First-principles data

Within r2SCAN+rVV10, the reaction Si2H6(g) + H* → SiH3* + SiH4(g) (exchange with a surface group; the molecule's Si atom gives one of its own H atoms to the leaving group, and takes the surface's) at a surface Si atom on H/Si(001)-(2×1) with ε∥ = −3.0% (lateral cell area of 2.22 nm²) is found to have a transition-state interatomic distance of the Si–Si bond made in the reaction of 3.07 Å, a TS bond distance Si-H, shorter of the two bonds formed in the reaction of 1.56 Å, a distance between Si and H at the transition state, the longer of two bonds the reaction forms of 2.24 Å, a d(Si–Si) at the TS (bond cleaved) of 2.60 Å, a transition-state interatomic distance of the Si–H bond broken in the reaction, smaller of two values of 1.51 Å and a R(Si-H) in the transition-state geometry, longer of the two bonds broken of 1.82 Å.